Computed values

We ran r²SCAN on HSE06 geometries on Rh on the Zr site in baddeleyite (ZrO2) (charge +1, spin 1, about C1 symmetry, nucleus: O with 1 Rh at 2.14 Å and 3 Zr at 2.17 to 2.45 Å, 2.14 Å from the atom with the most spin) (remark: in a test radical the isotropic part was over 25% off the all-electron value) and found that its ¹⁷O Fermi contact term is -3.21 MHz and its anisotropic ¹⁷O hyperfine coupling constant b (A∥ = a + 2b) is -3.59 MHz.

When the tetragonal SrTiO3(001) surface with SrO termination, bare to begin with, plus 5.0 adsorbed HCl per nm² (surface unit cell of 1.21 nm²) is calculated with r²SCAN+rVV10 (remark: a rebuilt layer, which a real surface needn't reach), the modification-induced vacuum level shift, measured against the potential deep inside the slab is 2.61 eV.

When the Te–As complex (Te(As)–As(Ga)) in ZB GaAs (charge 0, spin 1/2, about C3v symmetry, nucleus: Ga with 4 As at 2.45 to 2.46 Å, 8.11 Å from the atom with the most spin, mean of 6 alike) is calculated with DFT-HSE06 (remark: the isotropic part lacks core polarization), the isotropic hf interaction constant a of ⁶⁹Ga is 51.3 MHz and the b(⁶⁹Ga) (axial hf term, A∥ = a + 2b) is 1.03 MHz.

We ran r²SCAN+rVV10 with HSE06 band edges on H on the Te site in cubic CdTe (remark: this method missed its lab check) and found that its highest stable charge state is 1 e and its lowest value of q among the stable charge states is -1 e.

We ran DFT-r2SCAN on the B–As complex (B(Ga)–As(N)) in wurtzite GaN [P6_3mc, #186] (charge +1, Cs symmetry, local vibrational mode: the highest of 7) and found that its change in harmonic wavenumber when the defect's boron-11 atom is replaced by boron-10 is 23.1 cm⁻¹ and its harmonic ¹⁴N → ¹⁵N isotope shift for an N atom 1.57 Å from the defect B atom is -4.4 cm⁻¹.

We ran HISS + transition-state theory with r²SCAN prefactors on an O vacancy holding one H in amorphous In-Ga-Mg oxide (In:Ga:Mg = 1:1:1) (mean over sites) (remark: a learned potential made the glass; not checked against measurements) and found that its common logarithm of the jump frequency in s⁻¹, lowest-barrier step from H on a metal to a hydroxyl group, charge +1, 100 °C is -3.2, its common logarithm of the jump frequency in s⁻¹, lowest-barrier step from H on a metal to a hydroxyl group, charge +1, 250 °C is 1.5 and its common logarithm of the jump frequency in s⁻¹, lowest-barrier step from H on a metal to a hydroxyl group, charge +1, 400 °C is 4.1.

We ran HSE06 on r²SCAN geometries on a Zn atom (bonded to 4 O; 2.37 Å from the defect) at an O vacancy (charge 0; the missing O was bonded to 1 Ga and 3 Zn; nearest metals Zn at 1.4 Å, Ga at 1.6 Å, Zn at 2.4 Å, Zn at 2.6 Å and Zn at 3.3 Å) in In-Ga-Zn oxide (amorphous, 1:3:6 metal atomic ratio) (remark: such values missed their lab check; a learned potential made the glass; includes a lasting rearrangement of the glass) and found that its C_Q (e²qQ/h) of ⁶⁷Zn is 15.3 MHz.

When diffusion of the Sc self-interstitial along the Σ3 (112)[1-10] symmetric tilt grain boundary in L12 Al3Sc is calculated with DFT-r2SCAN (remark: not checked against measurements; a path might leave an antisite behind; may depend on the cell's width), the migration activation energy E_a,m parallel to [11-1] is 2.91 eV.